amorphous In-Ga oxide (In:Ga = 1:2), In atom (with a share of the trapped electrons; neighbours O at 2.13 and 2.17 Å; nearest metal Ga at 2.98 Å; 1.79 Å from the defect) at an O vacancy (charge 0; the missing O was bonded to 2 In and 2 Ga; nearest metals In at 1.8 Å, Ga at 2.1 Å, Ga at 2.1 Å, In at 2.6 Å and Ga at 3.3 Å) / HSE06 ΔSCF on r2SCAN geometries (remark: not checked against measurements; a learned potential made the glass) / core-level In 3d binding-energy shift (relative to its element's mean in the defect-free film): -0.34 eV
amorphous In-Ga-Zn oxide (In:Ga:Zn = 5:1:6), In atom (with a share of the trapped electrons; neighbours O at 2.14, 2.20, 2.24 and 2.36 Å; H at 2.03 Å; nearest metal In at 2.89 Å; 1.85 Å from the defect) at an O vacancy with one H 2.6 Å away (charge -1; as H on metal; the missing O was bonded to 2 In and 2 Zn; the metals nearest to the vacant site are In at 1.6 Å, In at 1.9 Å, Zn at 2.6 Å, Zn at 2.7 Å and Zn at 2.9 Å) / LAK ΔSCF on r2SCAN geometries (remark: not checked against measurements; a learned potential made the glass; it may ionize in a larger cell; metals trap two of the electrons, and in HSE06 such forms are almost never as stable as charge +1; without the cell's charged background, about 0.2 eV higher per unit of positive charge) / core-level In 3d binding-energy shift (relative to its element's mean in the defect-free film): -0.35 eV
Al₂O₃ on InGa₃Zn₂O₈ (both amorphous), In atom (bonded to 6 O at 2.06 to 2.41 Å; 2.3 Å from the defect's centre; 5.4 Å into the amorphous InGa3Zn2O8 from the other interface) at an O vacancy (charge 0; 6.5 Å into the amorphous InGa3Zn2O8 from the interface) in a stack / HSE06 ΔSCF (remark: atoms' shifts narrowly missed their lab check; one small model of the interface) / core-level In 3d binding-energy shift (relative to the same atom without the defect): 0.08 eV
SiO₂ on InGaZnO₄ (both amorphous), In atom (bonded to 6 O at 2.07 to 2.40 Å; 3.5 Å from the defect's centre; 2.0 Å into the amorphous InGaZnO4 from the interface) at a Ga vacancy with added H (charge +1; spin moment 1 μB; 2.8 Å into the amorphous InGaZnO4 from the interface) in a stack / HSE06 ΔSCF (remark: atoms' shifts narrowly missed their lab check; one small model of the interface; the mean of any spin-split line; includes a wider rearrangement of the stack) / core-level In 3d binding-energy shift (relative to the mean line inside the amorphous InGaZnO4 without the defect): 0.56 eV
amorphous In-Ga-O with In:Ga = 1:5, In atom (neighbours O at 2.06, 2.08, 2.18, 2.18 and 2.23 Å; nearest metal Ga at 3.12 Å; 1.93 Å from the defect) at an O vacancy (charge +2; the missing O was bonded to 1 In and 2 Ga; nearest metals In at 1.9 Å, Ga at 2.0 Å, Ga at 2.6 Å, Ga at 2.7 Å and In at 3.3 Å) / r2SCAN ΔSCF (remark: not checked against measurements; a learned potential made the glass; includes a lasting rearrangement of the glass; without the cell's charged background, about 0.2 eV higher per unit of positive charge) / core-level In 3d binding-energy shift (relative to its element's mean in the defect-free film): 0.28 eV
non-crystalline In–Ga–Zn oxide with [In]:[Ga]:[Zn] = 1:4:1, In atom (with a share of the trapped electrons; neighbours O at 2.16, 2.16 and 2.17 Å; nearest metal Zn at 2.63 Å; 4.05 Å from the defect) at an O vacancy holding one H (charge -1; as H on metal; the missing O was bonded to 1 In, 1 Ga and 1 Zn; nearest metals Ga at 1.7 Å, In at 2.0 Å, Zn at 2.2 Å, Ga at 3.2 Å and Ga at 3.7 Å) / HSE06 ΔSCF on r2SCAN geometries (remark: not checked against measurements; a learned potential made the glass; metals trap two of the electrons, and in HSE06 such forms are almost never as stable as charge +1; without the cell's charged background, about 0.2 eV higher per unit of positive charge) / core-level In 3d binding-energy shift (relative to its element's mean in the defect-free film): -0.80 eV
In₂O₃ in the amorphous state, In atom (neighbours O at 2.11, 2.13, 2.15, 2.19, 2.20 and 2.20 Å; nearest metal In at 3.18 Å; 2.55 Å from the defect) at interstitial H (charge +1; as a hydroxyl; nearest metals In at 2.5 Å, In at 2.6 Å, In at 2.6 Å, In at 3.0 Å and In at 3.4 Å) / r2SCAN ΔSCF (remark: not checked against measurements; a learned potential made the glass; without the cell's charged background, about 0.2 eV higher per unit of positive charge) / core-level In 3d binding-energy shift (relative to its element's mean in the defect-free film): 0.21 eV
amorphous In-Ga-Zn oxide (In:Ga:Zn = 2:3:1), In atom (neighbours O at 2.00, 2.04, 2.08 and 2.12 Å; nearest metal Zn at 2.93 Å; 2.39 Å from the defect) at an O vacancy (charge +2; the missing O was bonded to 3 In and 1 Ga; nearest metals In at 2.4 Å, In at 2.4 Å, In at 2.5 Å, Ga at 2.6 Å and Ga at 2.6 Å) / r2SCAN ΔSCF (remark: not checked against measurements; a learned potential made the glass; includes a lasting rearrangement of the glass; without the cell's charged background, about 0.2 eV higher per unit of positive charge) / core-level In 3d binding-energy shift (relative to its element's mean in the defect-free film): 0.29 eV
amorphous In-Ga-O with In:Ga = 2:1, In atom (with a share of the trapped electrons; neighbours O at 2.15, 2.21, 2.34 and 2.45 Å; nearest metal Ga at 3.07 Å; 3.48 Å from the defect) at an O vacancy holding one H (charge -1; as H on metal; the missing O was bonded to 2 In and 1 Ga; nearest metals Ga at 1.8 Å, In at 2.0 Å, In at 2.4 Å, In at 3.4 Å and In at 3.5 Å) / LAK ΔSCF on r2SCAN geometries (remark: not checked against measurements; a learned potential made the glass; it may ionize in a larger cell; metals trap two of the electrons, and in HSE06 such forms are almost never as stable as charge +1; includes a lasting rearrangement of the glass; without the cell's charged background, about 0.2 eV higher per unit of positive charge) / core-level In 3d binding-energy shift (relative to its element's mean in the defect-free film): -0.65 eV
non-crystalline In–Ga–Zn oxide with [In]:[Ga]:[Zn] = 2:1:2, In atom (neighbours O at 2.16, 2.25, 2.31, 2.33 and 2.34 Å; H at 1.87 Å; nearest metal Zn at 2.88 Å; 1.87 Å from the defect) at an O vacancy holding one H (charge -1; as H on metal; the missing O was bonded to 1 In, 1 Ga and 1 Zn; nearest metals Ga at 1.8 Å, Zn at 1.9 Å, Zn at 2.5 Å, In at 2.7 Å and Ga at 3.6 Å) / r2SCAN ΔSCF (remark: not checked against measurements; a learned potential made the glass; it may ionize in a larger cell; metals trap two of the electrons, and in HSE06 such forms are almost never as stable as charge +1; without the cell's charged background, about 0.2 eV higher per unit of positive charge) / core-level In 3d binding-energy shift (relative to its element's mean in the defect-free film): -0.05 eV
non-crystalline In–Ga–Zn oxide with [In]:[Ga]:[Zn] = 3:1:1, In atom (with a share of the trapped electrons; neighbours O at 2.05, 2.06, 2.18 and 2.39 Å; nearest metal Ga at 2.66 Å; 1.82 Å from the defect) at an O vacancy holding one H (charge -1; as H on metal; the missing O was bonded to 3 In and 1 Ga; nearest metals Ga at 1.6 Å, In at 1.8 Å, In at 2.3 Å, In at 2.7 Å and In at 3.4 Å) / LAK ΔSCF on r2SCAN geometries (remark: not checked against measurements; a learned potential made the glass; metals trap two of the electrons, and in HSE06 such forms are almost never as stable as charge +1; without the cell's charged background, about 0.2 eV higher per unit of positive charge) / core-level In 3d binding-energy shift (relative to its element's mean in the defect-free film): -0.21 eV
amorphous In-Zn-O with In:Zn = 1:2, metal with a share of the trapped electrons at an O vacancy (charge 0) / r2SCAN ΔSCF (remark: not checked against measurements; a learned potential made the glass; some sites may ionize in a larger cell; some sites aren't minima in HSE06; some sites include a lasting rearrangement of the glass) / core-level In 3d binding-energy shift (relative to its element's mean in the defect-free film, mean over the 5 sites where it's bonded to 5 O): -0.39 eV / core-level Zn 2p binding-energy shift (relative to its element's mean in the defect-free film, mean over 23 sites where that is Zn): 0.09 eV / core-level Zn 2p binding-energy shift (relative to its element's mean in the defect-free film, lowest of 23 sites where that is Zn): -0.20 eV / core-level Zn 2p binding-energy shift (relative to its element's mean in the defect-free film, highest of 23 sites where that is Zn): 0.65 eV / scatter (1σ) of the core-level Zn 2p binding-energy shift (over 23 sites where that is Zn): 0.21 eV / core-level Zn 2p binding-energy shift (relative to its element's mean in the defect-free film, mean over the 3 sites where it's bonded to 2 O): 0.25 eV
non-crystalline In–Ga–Zn oxide with [In]:[Ga]:[Zn] = 5:1:3, In atom (with a share of the trapped electrons; neighbours O at 2.14, 2.26, 2.28, 2.34 and 2.39 Å; nearest metal In at 2.86 Å; 2.01 Å from the defect) at an O vacancy holding one H (charge -1; as H on metal; the missing O was bonded to 3 In and 1 Zn; nearest metals In at 2.0 Å, In at 2.0 Å, Zn at 2.3 Å, In at 2.5 Å and In at 3.7 Å) / HSE06 ΔSCF on r2SCAN geometries (remark: not checked against measurements; a learned potential made the glass; it may ionize in a larger cell; metals trap two of the electrons, and in HSE06 such forms are almost never as stable as charge +1; without the cell's charged background, about 0.2 eV higher per unit of positive charge) / core-level In 3d binding-energy shift (relative to its element's mean in the defect-free film): -0.59 eV
monoclinic HfO2 [P21/c], In on Hf's site next to S on O's site, charge -1, on the O site with 3 Hf at 2.04 to 2.14 Å, atom: In with 5 O at 2.08 to 2.35 Å and 1 S at 2.32 Å, part of the defect / HSE06 ΔSCF on r2SCAN geometries (remark: such values missed their lab check, which had only other elements) / core-level In 3d binding-energy shift (relative to In on Hf's site at charge -1): -0.06 eV
amorphous In-Ga oxide (In:Ga = 1:1), In atom (with a share of the trapped electrons; neighbours O at 2.07, 2.17, 2.32 and 2.45 Å; nearest metal Ga at 2.96 Å; 1.64 Å from the defect) at an O vacancy (charge 0; the missing O was bonded to 3 In and 1 Ga; nearest metals In at 1.6 Å, In at 2.0 Å, Ga at 2.4 Å, In at 2.4 Å and In at 3.7 Å) / LAK ΔSCF on r2SCAN geometries (remark: not checked against measurements; a learned potential made the glass) / core-level In 3d binding-energy shift (relative to its element's mean in the defect-free film): -0.25 eV
amorphous In-Zn-O with In:Zn = 5:1, In atom (with a share of the trapped electrons; neighbours O at 2.04, 2.09 and 2.11 Å; nearest metal In at 2.88 Å; 1.65 Å from the defect) at an O vacancy (charge 0; the missing O was bonded to 3 In; nearest metals In at 1.6 Å, In at 1.7 Å, In at 2.0 Å and In at 3.8 Å) / HSE06 ΔSCF on r2SCAN geometries (remark: not checked against measurements; a learned potential made the glass) / core-level In 3d binding-energy shift (relative to its element's mean in the defect-free film): -0.06 eV